We ran HISS on Cr3C [Pnma] and found that its density of states within about 0.4 eV of the Fermi energy is 0.382 states/eV per atom. We ran hybrid DFT (HSE06) on BaNi4O8 [R-3m] (remark: doubtful: it includes the strain energy of another functional's geometry) and found that its formation energy from the elements is -1.25 eV/atom. When ordered PbGe0.25Si1.75 [P3m1] is calculated with DFT (r2SCAN) (remark: doubtful: the cell's symmetry or starting geometry may have kept it from a lower structure), the average volume per atom is 26.3 A^3/atom. When CaCoIn2 [Cmcm] (lattice fixed to that of CaIrIn2) is calculated with vdW-DF, the density of states within about 0.2 eV of the Fermi energy is 0.842 states/eV per atom. We ran HSE06+BSE on La2AsPO8 [I-4] (remark: doubtful) and found that its binding energy of the lowest Q = 0 exciton is 1.038 eV, its first bright exciton energy E_X is 5.578 eV and its RI at 589 nm (incl. excitons) is 1.931. We ran DFT (LDA) on NaGeSb [P63mc] and found that its formation energy from the elements is -0.19 eV/atom. When Sc3Ga [Immm] is calculated with SevenNet-0 (machine-learned potential) (remark: without LO-TO splitting), the maximum zone-center phonon frequency (no LO-TO splitting) is 198 1/cm. When Ga2AlN2P [Imm2] is calculated with DFT (r2SCAN), the average volume per atom is 13.7 A^3/atom. When CSe2 (carbon diselenide) [Pbcn] is calculated with HSE06+BSE, the binding energy of the lowest Q = 0 exciton is 1.390 eV. We ran SevenNet-l3i5 (machine-learned potential) on AuZn5Ga4 [R-3m] and found that its elastic stiffness coefficient c11 is 56.17 GPa, its elastic stiffness coefficient c12 is 59.10 GPa, its elastic stiffness coefficient c13 is 52.47 GPa, its elastic stiffness coefficient c33 is 89.41 GPa and its elastic stiffness coefficient c44 is 2.99 GPa. When Pt2Fe5Pd [Imm2] is calculated with hybrid DFT (HSE06), the density of states within about 0.2 eV of the Fermi energy is 0.388 states/eV per atom, the spin polarization near the Fermi level is -36.15 % and the max. atomic spin moment m_s is 3.317 Bohr magnetons. We ran DFT (r2SCAN) on La2Ni4GaSi3 [P-4m2] and found that its density of states within about 0.2 eV of the Fermi energy is 0.663 states/eV per atom. When ordered CaIn0.5Ga0.5N [P4mm] is calculated with DFT (r2SCAN), the formation energy from the elements is -0.79 eV/atom. We ran PET-MAD-S 1.6 (machine-learned potential) on MgGeS2 [P4/mmm] (remark: without LO-TO splitting) and found that its maximum zone-center phonon frequency (no LO-TO splitting) is 214 1/cm. We ran r2SCAN+rVV10 on Ge3S2Te4 [P3m1] (on the lattice of Hf3S2Te4) and found that its density of states within about 0.2 eV of the Fermi energy is 0.539 states/eV per atom. When BaZn2Si2O7 [Cmcm] ([100], [001] shear strain component = +1.5%) is calculated with DFT (r2SCAN), the hole eff. mass (directional harmonic avg.) is 2.607 m_0, the median of the energy distribution of optical transitions is 11.96 eV, the ΔE vs. the undeformed cell is 0.507 meV per atom and the σ_shear is 0.788 GPa. When CoPtCu5 [R3m] (-2.4% biaxial strain in the (0001) plane) is calculated with DFT (r2SCAN), the density of states within about 0.2 eV of the Fermi energy is 0.387 states/eV per atom, the spin polarization near the Fermi level is -25.26 %, the max. atomic spin moment m_s is 1.952 Bohr magnetons and the average in-plane normal stress (+ tensile, − compressive) is -11.34 GPa. We ran MACE-MPA-0 (machine-learned potential) on Ca3RhCu [P21/m] (+1.6% biaxial strain in (100), no Poisson relaxation) and found that its ΔE vs. the undeformed cell is 3.422 meV per atom and its average in-plane normal stress (+ tensile, − compressive) is 1.309 GPa. We ran HSE03 on Nb2IrAl5 [C2/m] and found that its average volume per atom is 15.8 A^3/atom. We ran PET-OMat-S (machine-learned potential) on NbZn2 [I4/mmm] and found that its frequency of the lowest Γ-point optical mode (negative values denote imaginary frequencies) is 141.5 1/cm. When In2Si2O7 [C2/m] (+2% uniaxial strain along [001]) is calculated with GW (G0W0 from PBEsol), the computed E_g is 4.98 eV. We ran DFT (r2SCAN) on LiGaSTe [Cc] and found that its bulk modulus B_0 is 37 GPa. When ordered In0.2Ga0.8N [Cm] (external pressure of 1.5 GPa) is calculated with DFT-PBEsol, the hole eff. mass (directional harmonic avg.) is 0.311 m_0. When Na2CdBr4 [Cmmm] (-2.25% axial strain in the [001] direction) is calculated with rSCAN (remark: doubtful), the hole eff. mass (directional harmonic avg.) is 1.596 m_0. We ran rVV10 on Sc2Re2BC2 [P1] and found that its density of states within about 0.4 eV of the Fermi energy is 0.406 states/eV per atom. When RbOsOBr4 [C2/m] is calculated with rev-vdW-DF2 (remark: doubtful: the average over energy may be far from the value at the Fermi level itself, and can even change the other way), the density of states within about 0.2 eV of the Fermi energy is 0.965 states/eV per atom. We ran DFT-PBEsol on CuZnO2 [P3m1] (+2% uniaxial strain along [1-100], other dimensions held) and found that its computed E_g is 0.00 eV. When TaWCo3Al3 [Pmm2] is calculated with EAM (force field), the frequency of the lowest Γ-point optical mode (negative values denote imaginary frequencies) is -63.46 1/cm. We ran DFT (r2SCAN) on Ta5W4Ni [P4/mmm] and found that its average volume per atom is 16.3 A^3/atom. We ran N12 on Co5Ru2 [C2/m] and found that its magnetization M is 0.30 μB/atom. We ran DFT (LDA) on cubic sodium tantalum oxide [Pm-3m] and found that its bulk modulus B_0 is 222 GPa. We ran DFT-PBEsol on V2Co4PtGeSi4 [I4mm] (remark: doubtful: the cells may be in different spin or electronic states, so their differences needn't come from the stated change) and found that its density of states within about 0.4 eV of the Fermi energy is 0.705 states/eV per atom, its spin polarization near the Fermi level is 6.14 % and its max. atomic spin moment m_s is 0.365 Bohr magnetons.